formula	space group	system	functional	remark	result
cubic RuAl	Pm-3m	(001)[100] shear loading, all other σ_ij = 0	RPBE	-	true shear stress (at 1.4% shear strain) 1.67 GPa; true shear stress (at 3.5% shear strain) 4.17 GPa; true shear stress (at 7% shear strain) 8.19 GPa; true shear stress (at 10.5% shear strain) 11.9 GPa; true shear stress (at 14% shear strain) 15.0 GPa
hexagonal wurtzite Al0.75Y0.25N(0001) slab between the Si-terminated (111) surfaces of two CoSi2 electrodes shorted together	-	8 cation planes thick, ordered alloy with zigzag chains of the rarer cation, fluorite-type CoSi2 strained to fit the film, abrupt single-domain model, planes counted from the interface that the polarization points away from	r²SCAN+rVV10	not checked against measurements; an electrode reconstructed	out-of-plane polar cation-anion offset in cation plane 1 0.55 Å; out-of-plane polar cation-anion offset in cation plane 2 0.59 Å; out-of-plane polar cation-anion offset in cation plane 3 0.58 Å; out-of-plane polar cation-anion offset in cation plane 4 0.58 Å; out-of-plane polar cation-anion offset in cation plane 5 0.58 Å; out-of-plane polar cation-anion offset in cation plane 6 0.58 Å
amorphous InGaZnO4 of low density (5.24 g/cm³)	-	O atom (neighbours Ga at 1.85 Å (which has 3 O), Zn at 2.02 Å (4 O), In at 2.03 Å (4 O); 3.4 Å from the defect) at an O vacancy (charge +1; the missing O was bonded to 2 In, 1 Ga and 1 Zn; nearest metals Ga at 1.8 Å, Zn at 2.3 Å, In at 2.4 Å, In at 3.1 Å and Ga at 3.7 Å)	HSE06 on r²SCAN geometries	a learned potential made the glass; this form is never the stable one in HSE06	net s spin on the atom (in its PAW sphere) 0.008 electrons; net p spin on the atom (in its PAW sphere) 0.037 electrons
vapor-phase ligand metathesis of CrO2Cl2 with Zn(C2H5)2 giving CrO2(C2H5)Cl and Zn(C2H5)Cl	-	-	PW6B95-D3(BJ)//ωB97X-D3(BJ)	not checked against measurements	activation enthalpy at 298 K (from separated reactants, singlet path) 10.2 kJ/mol
bare Ru(0001) following sulfur adsorption, 1.3 × 10¹⁴ cm⁻² S added	-	reaction H2S(g) → S(surface) + H2(g), 0.76 nm² surface cell	rev-vdW-DF2//r²SCAN+rVV10	r2SCAN+rVV10 missed its lab check	mean reaction energy (from zero up to this coverage) -2.72 eV
the gas-phase addition OsO4 + Si2H6 → OsO2(SiH3O)2	-	-	r²SCAN-D4//ωB97X-D3(BJ)	not checked against measurements	reaction enthalpy at 298 K -207.4 kJ/mol
dried amorphous SiO2, with strained, exposed Si and 1.4 free OH per nm²	-	O atom (in OH; bonded to H, and to Si of the surface; accepting an H bond from O, donating an H bond to O) of reacted H2O (split into OH (on Si) and H (on O)), coverage 0.69 per nm²	r²SCAN+rVV10	one small patch, and a learned potential made the glass; the surface is metastable, as it has a lower form; other products may be lower	bond length O-H 0.97 Å; bond length O-Si (to the surface) 1.63 Å; hydrogen-bond length from H to its acceptor (accepted from O) 1.81 Å; hydrogen-bond length from H to its acceptor (donated to O) 2.24 Å; height above the adsorbate-free surface's top heavy atom 0.2 Å
BC/Ir(111)	-	-	r²SCAN+rVV10//rev-vdW-DF2	the same calculation in rev-vdW-DF2 missed its lab check	formation energy (against BH3(g), CH4(g) and H2(g)) 0.23 eV
gas-phase reaction Rh(CH2CHCHCH2)Cp → Rh(CH2CHCHCH2) + Cp	-	-	a collision-limit estimate on ωB97M-V//PBE0-D3(BJ) with Lindemann falloff	not checked against measurements; unsure, as CCSD(T) disagrees	log10 of an upper bound on the rate constant in s⁻¹ (300 °C, in 100 Pa of N2) -17.2
*Al(CH3)ClF → *Al(CH3)F + *Cl on the Al/Ir-terminated IrAl(110) facet	-	-	harmonic transition-state theory on optB88-vdW//rev-vdW-DF2	the same calculation in rev-vdW-DF2 missed its lab check on barriers	log10 of the forward rate constant in s⁻¹ (200 °C) 9.1; log10 of the forward rate constant in s⁻¹ (300 °C) 9.8; log10 of the forward rate constant in s⁻¹ (400 °C) 10.2; log10 of the backward rate constant in s⁻¹ (300 °C, per site at unit coverages) 10.2; log10 of the reaction probability per collision from the gas (300 °C) 0.0
aqueous conversion of [Ru(P2O7)(H2O)4]⁻ (octahedral, doublet, ligand bound by 2 phosphoryl O) to [Ru(HP2O7)(OH)(H2O)3]⁻ (octahedral, doublet, ligand bound by 2 phosphoryl O, protonated at phosphoryl O)	-	balanced by liquid water; ligand, in any protonation state: pyrophosphate	r²SCAN-D4/SMD//B3LYP-D4 with no outer waters	not checked against measurements	standard Gibbs energy change at 25 °C -6.2 kJ/mol
amorphous In-Ga-Zn oxide (In:Ga:Zn = 3:1:2)	-	O atom (bonded to 2 In and 2 Zn; 3.38 Å from the defect) at an O vacancy (charge +2; the missing O was bonded to 1 In, 1 Ga and 2 Zn; nearest metals Zn at 2.6 Å, Zn at 2.9 Å, Ga at 3.1 Å, In at 3.1 Å and In at 3.4 Å)	r2SCAN	such values missed their lab check; a learned potential made the glass; includes a lasting rearrangement of the glass	quadrupole coupling C_Q of ¹⁷O 3.41 MHz; field-gradient asymmetry η 0.35